Formula & Space group & Theory & Remark & max. long-lived d moment (PM state) [Bohr magnetons] & Largest instantaneous d-shell moment m$_{inst}$ [Bohr magnetons] \\
\hline
wolframite-type NiMoO4 & P2/c & PBEsol+DMFT & not the ground state & 1.813 & 1.871 \\